DFT results

Compound	Symmetry	System	Functional	Result
stannite Cu2HgGeS4	-	-0.5% biaxial strain in the (110) plane	r2SCAN	lowest optical phonon frequency at Γ (imaginary shown as negative) 43.02 1/cm
ZrTi2CdIn2	I4/mmm, no. 139	on the lattice of ZrTi2ZnIn2	PET-OMat-S (machine-learned potential)	lowest optical phonon frequency at Γ (imaginary shown as negative) 78.37 1/cm
CsNaSeF6	P312, no. 149	-1% biaxial strain in the (0001) plane	PBEsol	lowest optical phonon frequency at Γ (imaginary shown as negative) 47.93 1/cm; direction-averaged optical dielectric constant 2.155; long-wavelength refractive index n∞ averaged over polarisation directions 1.468; extraordinary minus ordinary refractive index -0.001
Hf3NbC2Si2	P3m1, no. 156	-	PBEsol	lowest optical phonon frequency at Γ (imaginary shown as negative) 71.99 1/cm; ρab (phonon-limited, 300 K) 30.89 μΩ cm; phonon resistivity ρph parallel to c at T = 300 K 46.44 μΩ cm; λep 0.595; electronic mean free path ℓ at 300 K 4.442 nm
ordered In0.25Al0.75P0.5As0.5	P-4m2, no. 115	-	r2SCAN	lowest optical phonon frequency at Γ (imaginary shown as negative) 64.50 1/cm; directionally averaged lattice thermal conductivity κL at 300 K 21.98 W/m·K; basal-plane (⊥ c) lattice thermal conductivity at T = 300 K 26.36 W/m·K; c-axis κ_lat at 300 K 13.21 W/m·K; direction-averaged lattice contribution to the thermal conductivity at 300 K with every element isotopically pure 22.00 W/m·K
CdPbSSe	P-6m2, no. 187	-	rVV10	lowest optical phonon frequency at Γ (imaginary shown as negative) 28.03 1/cm
hexagonal iron monogermanide	P6/mmm, no. 191	-3% biaxial strain in the (10-10) plane	PBEsol	lowest optical phonon frequency at Γ (imaginary shown as negative) 123.7 1/cm
B4NP2As	Pmm2, no. 25	-	PET-OMAD-S (machine-learned potential)	lowest optical phonon frequency at Γ (imaginary shown as negative) 136.2 1/cm